| compound | space group | case | method | calculated band gap [eV] |
|---|---|---|---|---|
| TiBr₂I₂ | Cmmm | +5.4% shear strain between [001] and [100] | HSE06+D3 | 1.28 |
| Sn₄Ge₃Si₃ | Imm2 | -3% biaxial strain in the (001) plane | LDA | 0.00 |
| Ba₂Ca₂LiZn | Amm2 | - | HSE06 | 0.00 |
| Tl₂CdPbS₄ | I-42m | - | HSEsol | 1.20 |